{"compound": "Ta2MoSeS5", "space_group": "Cm", "method": "optB86b-vdW", "magnetic moment [μB per atom]": 0.00}
{"compound": "pyrochlore yttrium digermanate", "system": "temperature: 300, grain: 20, mass of: O, mass: 16.5", "method": "Boltzmann equation in the hybrid HSE06, with O's mass set to 16.5", "mean lattice thermal conductivity at 300 K by the Boltzmann equation in HSE06, with one element's mass changed [W/(m K)]": 6.01, "lattice thermal conductivity in its best direction at 300 K by the Boltzmann equation in HSE06, with one element's mass changed [W/(m K)]": 6.01, "lattice thermal conductivity in its worst direction at 300 K by the Boltzmann equation in HSE06, with one element's mass changed [W/(m K)]": 6.01, "ratio of the best direction's lattice thermal conductivity to the worst's at 300 K by the Boltzmann equation in HSE06, with one element's mass changed": 1.00, "mean lattice thermal conductivity with one isotope of each element at 300 K by the Boltzmann equation in HSE06, with one element's mass changed [W/(m K)]": 6.04, "mean width of the phonons, as a share of their frequency, at 300 K by the Boltzmann equation in HSE06, with one element's mass changed [%]": 2.47}
{"compound": "CaAl2O4", "space_group": "P21/c", "method": "r²SCANh", "magnetic moment [μB per atom]": 0.00}
{"compound": "Na2PtSe2", "space_group": "Cmc21", "method": "HSE06+D3", "highest vibration at Γ, without the longitudinal shift, in HSE06 [cm⁻¹]": 257, "scattering efficiency of the strongest Raman line above 50 cm⁻¹ in HSE06 [10⁻⁹ per cm and steradian]": 601.5, "share of the strongest Raman line in the spectrum's area, in HSE06 [%]": 21, "scattering efficiency of all the Raman lines above 50 cm⁻¹, longitudinal ones aside, in HSE06 [10⁻⁹ per cm and steradian]": 2823.9}
{"compound": "Sn2MoO5", "space_group": "P21/c", "method": "r²SCAN+rVV10", "magnetic moment [μB per atom]": 0.00}
{"compound": "monoclinic CoSe4Ti2", "space_group": "C2/m", "method": "DFT-r2SCAN", "volume [Å³ per atom]": 19.0}
{"compound": "K2Ti4O9", "space_group": "C2/m", "method": "DFT-HSE06", "volume [Å³ per atom]": 13.4}
{"compound": "warwickite BMgO4Sc", "system": "gap: G0W0, wavelength: 589, thickness: 500", "method": "an independent-particle absorption spectrum (r²SCAN, shifted to G0W0's gap)", "theoretical height of the onset of absorption above the band gap [eV]": 0.12, "refractive index at 589 nm": 1.72, "birefringence at 589 nm": 0.015}
{"compound": "DyMoB4", "space_group": "Pbam", "method": "DFT-r2SCAN", "bulk modulus [GPa]": 224}
{"compound": "Sm2Te3", "space_group": "Pnma", "method": "DFT-r2SCAN", "volume [Å³ per atom]": 32.0}
{"compound": "wurtzite-stannite CdCu2S4Si", "system": "temperature: 300, mass of: Si, mass: 69.7", "method": "Boltzmann equation in r²SCAN, with Si's mass set to 69.7", "mean lattice thermal conductivity at 300 K by the Boltzmann equation in r2SCAN, with one element's mass changed [W/(m K)]": 4.15, "lattice thermal conductivity in its best direction at 300 K by the Boltzmann equation in r2SCAN, with one element's mass changed [W/(m K)]": 4.57, "lattice thermal conductivity in its worst direction at 300 K by the Boltzmann equation in r2SCAN, with one element's mass changed [W/(m K)]": 3.50, "ratio of the best direction's lattice thermal conductivity to the worst's at 300 K by the Boltzmann equation in r2SCAN, with one element's mass changed": 1.31, "mean lattice thermal conductivity with one isotope of each element at 300 K by the Boltzmann equation in r2SCAN, with one element's mass changed [W/(m K)]": 4.19, "mean width of the phonons, as a share of their frequency, at 300 K by the Boltzmann equation in r2SCAN, with one element's mass changed [%]": 2.97}
{"compound": "tetragonal Ge10Y11", "space_group": "I4/mmm", "system": "(001) slab", "method": "DFT-r2SCAN", "surface energy [J/m²]": 1.23}
{"compound": "hexagonal InPa", "space_group": "P-6m2", "method": "DFT-r2SCAN", "magnetic moment [μB per atom]": 0.00}
{"compound": "monoclinic O4PbZr", "space_group": "P2/c", "system": "temperature: 300, grain: 20", "method": "DFT-r2SCAN", "lattice thermal conductivity in its best direction at 300 K by the Boltzmann equation in r2SCAN [W/(m K)]": 10.23, "mean lattice thermal conductivity with one isotope of each element at 300 K by the Boltzmann equation in r2SCAN [W/(m K)]": 8.86, "share of the heat-carrying phonons' scattering that is by four-phonon collisions at 300 K by the Boltzmann equation in r2SCAN [%]": 3.4, "free path beyond which half of the heat is carried at 300 K by the Boltzmann equation in r2SCAN [nm]": 47.8, "lattice thermal conductivity along a at 300 K by the Boltzmann equation in r2SCAN [W/(m K)]": 9.63, "lattice thermal conductivity along b at 300 K by the Boltzmann equation in r2SCAN [W/(m K)]": 6.84}
{"compound": "orthorhombic P3Tc", "space_group": "Pnma", "method": "r²SCAN, averaged at 300 K, over all directions", "mean hole mass [mₑ]": 1.02}
{"compound": "Co3S4", "space_group": "Fd-3m", "method": "r²SCAN+rVV10", "largest atomic moment [μB]": 1.97, "magnetisation [T]": 0.00, "lead of parallel spins over the best other order [meV per magnetic atom]": -137}